First-principles data

## ScTeSe [C2/m]
r2SCAN results
formation energy: -1.38 eV per atom

## IrCuTe₂ [P3̄m1], (101̄2) surface plane
PBEsol results
work function Φ: 4.74 eV

## NaCl-type MgTe, element: Te
PBEsol, harmonic results
1D u_rms (Te, 298 K, PBEsol): 0.109 Å

## HgMg₂Te₃ [P3₁]
r2SCAN results
volume per atom: 34.3 Å³/atom

## GaSiCN [P3m1], temperature: 300
Boltzmann equation in r2SCAN results
r2SCAN direction-averaged lattice thermal conductivity κ_L at 300 K: 199.5 W/(m K)
smallest principal value of the lattice thermal conductivity tensor at 300 K from the Boltzmann transport equation with r²SCAN: 172.82 W/(m K)
r2SCAN Boltzmann-transport lattice thermal conductivity anisotropy (highest/lowest direction) at 300 K: 1.23
r2SCAN BTE mode-averaged phonon linewidth normalized by frequency at 300 K: 0.30 %
fractional contribution of intermode tunnelling to κ_ph at T = 300 K from the phonon Boltzmann equation in r2SCAN: 0.00 %

## CuPd₃Mg₄GeSb₃ [R3m]
r2SCAN+rVV10 results
polarization contrast in reflectance at 633 nm: 6 points
a* − b*: 61

## ZnHf₂N [P6₃/mmc]
r2SCAN results
magnetic moment: 0.00 Bohr magnetons per atom

## TiGeO4 [P21/c]
r2SCAN results
remark: without LO-TO splitting
highest optical phonon frequency at Γ: 822 cm^-1

## LiSrPO4 [P63], (0001) surface
r2SCAN results
remark: perhaps lowered by a distortion
surface energy: 0.87 J/m2

## Sc₂SeS [P6₃/mmc], spin-orbit: if heavy
r2SCAN results
phonon-limited resistivity at 300 K along the most conductive direction (r2SCAN, with any spin-orbit correction): 33.57 μΩ cm
maximum-to-minimum directional resistivity ratio from r2SCAN with any spin-orbit coupling correction: 2.89
phonon-limited electrical resistivity at 77 K from the Ziman formula: 5.09 μΩ cm
phonon-limited TCR at 300 K (r2SCAN, including any SOC correction): 0.380 % per K
Drude momentum relaxation time of electrons at 300 K in r2SCAN, with any spin-orbit coupling correction included: 17.0 fs
bare plasma frequency from the r2SCAN functional, after any correction for spin-orbit effects: 2.59 eV

## TlSbSe2 [Fd-3m]
r2SCAN+rVV10 results
formation energy: -0.37 eV per atom

## Cu₄KS₃ [P4/mmm]
r2SCAN results
ρ_calc: 4.66 g/cm³
signed distance to the hull of all other phases (positive above): 3 meV atom⁻¹
density of states at the Fermi level: 0.43 per eV per atom
experiment: density 4.565 g/cm³ (tetragonal, X-ray density)

## MnTa [Pm3̄m]
PBEsol results
G: 117 GPa
Young's modulus E: 306 GPa

## Cs₂Hf₃O₈ [C2/m], (100) surface plane
r2SCAN results
surface energy: 0.14 J/m2

## ULi₂ON₂ [P4/mmm]
r2SCAN results
volume per atom: 13.3 Å³/atom

## V₂BrClF₄ [P2/m], temperature: 300
Boltzmann equation in the hybrid HSE06+D3 results
remark: without scattering by spins, k-mesh untested
orientationally averaged κ_ph at T = 300 K from the BTE with HSE06 force constants: 7.54 W/(m K)
smallest eigenvalue of κ_lat (HSE06, phonon BTE, T = 300 K): 0.82 W/(m K)
ratio of κ_L along the most conductive direction to that along the least conductive at 300 K (Boltzmann transport, HSE06): 13.79

## InSbOS₂ [Pnma]
HSE06 results
computed lowest direct bandgap: 1.74 eV

## AlZn₃ [P4/mmm]
r2SCAN results
G: 21 GPa
Young's modulus E: 58 GPa

## IrTa [Cmcm], (111) surface plane
r2SCAN results
work function Φ: 4.66 eV

## Ti₃HfN₅ [Cmcm]
r2SCAN results
ρ_calc: 7.12 g/cm³
signed distance to the hull of all other phases (positive above): 0 meV atom⁻¹
cohesive energy (E_coh): 6.74 eV per atom
density of states at the Fermi level: 0.25 per eV per atom

## Bi₂CuMn₂ [P6̄m2]
r2SCAN results
formation energy: 0.14 eV per atom

## La3Bi [Pm-3m]
r2SCAN results
magnetic moment: 0.00 Bohr magnetons per atom

## Ga₄Ru₃Co [Im3̄m]
r2SCAN results
computed band-gap energy: 0.00 eV

## Zn₂Ni [Cmcm]
r2SCAN, at 300 K with vibrations results
vibrationally corrected r²SCAN volume at 300 K: 12.41 Å³/atom

## VCuCs₂O₅ [P2₁/m]
r2SCANh results
computed band-gap energy: 1.62 eV

## NiZrB₂O₆ [R3̄]
r2SCAN+U results
magnetic moment: 0.00 Bohr magnetons per atom

## B1 PbS
HSEsol results
magnetic moment: 0.00 Bohr magnetons per atom

## GeI₂ [P6₃/mmc], temperature: 600, bands: hse06, carriers: electrons, doping: 19
AMSET without the carriers' screening of phonons (r2SCAN's bands fitted to HSE06's, with spin-orbit coupling) results
electron mobility at 600 K (AMSET): 9 cm2/V·s
AMSET-calculated n-type mobility at 600 K along the axis with the second-highest mobility: 9 cm2/V·s
POP share of the total electron scattering rate at 600 K (pure crystal): 97 %
intrinsic electron–polar-phonon scattering rate at 600 K: 332.0 per ps
AMSET carrier mobility at an n-type doping level of 10¹⁹ cm⁻³ and T = 600 K: 8 cm2/V·s
n-type electrical conductivity from AMSET at a carrier density of 10¹⁹ cm⁻³ and T = 600 K: 13 S/cm

## AlZn₄SbTe₄ [R3m]
HSE06+D3 results
volume per atom: 27.7 Å³/atom

## Bi₇La₉O₁₆Se₈ [Amm2]
r2SCAN with the gap of HSE06, with independent particles results
k (film, λ = 633 nm): 0.00
film refractive index at 633 nm: 2.71

## BeGeP₂ [I4̄2d]
HSE06 results
computed lowest direct bandgap: 1.92 eV

## K2BaYSe3Br [P21/m]
r2SCAN results
G: 19 GPa
Young's modulus E: 46 GPa